Simulation summary

| crystal | space group | method | g(EF) [per eV per atom] |
|---|---|---|---|
| La₆PdGa₂ | P-62m | DFT-r2SCAN | 0.65 |
| Ti₆Pt₇Ga₁₆ | Fm-3m | DFT-r2SCAN | 0.35 |
| FeRhPd₂ | Pmmn | DFT-r2SCAN | 0.64 |
| W3FeB3 | Cmcm | DFT-r2SCAN | 0.37 |